Computed values

Crystal	Symmetry	Case	Theory	Remark	Result
P63mc ZnO containing 2.6×10²¹ cm⁻³ of Se_O substitutional defects (6.25% of O sites)	-	neutral dopants arranged periodically, fixed undoped r2SCAN cell, without spin-orbit interaction	HSE06 on r²SCAN geometries	not checked against measurements; the valence band edge is ill-defined	theoretical mean energy of the second-lowest impurity band in the gap (above the valence band edge) 0.65 eV; theoretical bottom of the second-lowest impurity band in the gap (above the valence band edge) 0.23 eV; theoretical top of the second-lowest impurity band in the gap (above the valence band edge) 0.96 eV; filling of the second-lowest impurity band in the gap 100 %; share on Se of the second-lowest impurity band in the gap 37 %; share on Se's neighbors of the second-lowest impurity band in the gap 22 %
Ta	Im-3m, no. 229	freestanding 0.67-nm-thick (111)-oriented thin film, 7 monolayers, 300 K, transport along [10-1]	r2SCAN meta-GGA	not checked against measurements; magnetic here, unlike the bulk, perhaps spuriously; functionals differ widely on its moments	ballistic conductance per width 3.99 G₀/nm; ballistic conductance per cross-sectional area 0.462 ×10¹⁵ S/m²; ratio to the bulk's ballistic conductance per area 0.272; ratio to the bulk's conductivity (at the same constant relaxation time) 0.160; share of the ballistic conductance in the majority spin channel 51 %
the reaction SiCl3OH* → SiCl3* + OH* on Si-terminated hexagonal MoSi2(10-11)	-	-	rev-vdW-DF2	-	O-Si distance in the transition state (breaking bond) 1.90 Å; magnitude of the transition state's imaginary frequency (rigid slab) 39 cm-1; net Bader charge on the adsorbate in the transition state -0.56 e; zero-point correction to the forward barrier -0.01 eV
InGaZnO4	P2/m	Cr on Ga's site, Ga and Zn ordered in rows, charge +1, spin 1, about Cs symmetry, nucleus: O with 1 Cr at 1.90 Å and 3 In at 2.23 to 2.27 Å, 1.9 Å from the atom with the most spin	r²SCAN on HSE06 geometries	in a test radical the isotropic part was over 25% off the all-electron value	isotropic ¹⁷O hyperfine coupling a -0.35 MHz; axial ¹⁷O hyperfine coupling b (A∥ = a + 2b) 1.51 MHz